DFT results

BaCaSe4Sr2 (space group P2/m, #10)
functional: DFT (PBEsol)
orientationally averaged effective hole mass (harmonic average): 0.466 m_0
modulus of rigidity (Hill average): 27.79 GPa
Young's modulus (Voigt–Reuss–Hill average): 69.20 GPa
Poisson's ratio (Hill): 0.245
polycrystalline P-wave velocity: 4.222 km/s

europium(III) oxychloride (space group R-3m, #166)
functional: r2SCAN meta-GGA
highest spin moment of any atom: 6.047 μ_B

CoNi2Ru (space group I4/mmm, #139)
functional: r2SCAN meta-GGA
atomic volume: 11 Å3/atom

Mo2NiTi3 (space group P4/mmm, #123)
functional: PET-OMat-S (machine-learned potential)
bulk modulus B: 159 GPa

K2LaO6Ru (space group Fm-3m, #225)
functional: PET-OMAD-S (machine-learned potential)
bulk modulus B: 107 GPa

Mg2Cd3Se5 (space group R-3m)
functional: SevenNet-l3i5 (machine-learned potential)
atomic volume: 23 Å3/atom

AlGa2InP4 (space group P3m1, #156)
functional: PET-MAD-S 1.6 (machine-learned potential)
remark: without LO-TO splitting
maximum zone-center phonon frequency (no LO-TO splitting): 446 cm⁻¹

HfCuZn2 (space group F-43m)
functional: r2SCAN meta-GGA
theoretical band gap Eg: 0.0 eV

HgMgSe2 (space group I-42d, #122), -2% strain applied along the [001] axis
functional: r2SCAN meta-GGA
atomic volume: 28 Å3/atom

AcRbS2 (space group P6_3/mmc, #194)
functional: r²SCAN+D4
theoretical direct band gap: 3.336 eV

AgCa (space group Cmcm, #63)
functional: WC
electronic DOS in a window of about ±0.2 eV centered on the Fermi energy: 0.575 states/eV per atom
average Fermi velocity: 5.726 10⁵ m/s

ZrSnSSe3 (space group P3m1), at 2 GPa
functional: HSE06+D3
theoretical direct band gap: 1.629 eV